polar orthorhombic (Pca21) ZrO2 with In on 6.25% of the cation sites and compensating vacancies on 1.56% of the O sites, stress-free, one quasi-random Zr30In2O63 cell, uniform polarization reversal with the polar and spacer layers swapping roles by r2SCAN (remark: the same calculation in r2SCAN+rVV10 missed its lab check; real films switch at far lower fields) => intrinsic switching field from the maximum slope of the energy path, forward 8.0 MV/cm, Ec,int from the path's maximum slope, backward direction 7.2 MV/cm
non-crystalline HfO₂ with 6.7 surface OH groups per square nanometer, reaction [C6H13S]* + HfCl4 → Cl* + [C6H13S]HfCl3 at a full inhibitor layer of hexanethiol (bound by HexSH + OH* → C6H13S* + H2O; 4.2 per nm²), less one molecule per cell,, in-plane cell area 1.19 nm² by rev-vdW-DF2//r2SCAN+rVV10 (remark: not checked against measurements; one patch of a glass that a learned potential made; the separated products may be too high) => overall reaction energy, separated reactants to separated products 0.36 eV